First-principles data

We ran r²SCAN on the (001) surface of CrTiN2 (I41/amd) and found that its WF is 3.08 eV.
When AlGeSe (R3̄m, #166) is calculated with DD-r2SCANH with spin-orbit coupling, the theoretical energy gap is 1.47 eV.
We ran r2SCAN+U+rVV10 on Na2Co5O10 (C2/m) and found that its crystallographic density Dx is 5.05 g/cm³ and its energy relative to the most stable decomposition products is 47 meV atom⁻¹.
We ran r²SCAN on RbNi₁₅N₃ (Cmmm, #65) and found that its crystallographic density Dx is 7.06 g/cm³, its energy relative to the most stable decomposition products is 76 meV atom⁻¹, its cohesive energy Ec is 4.43 eV per atom and its N(EF) is 0.74 per eV per atom.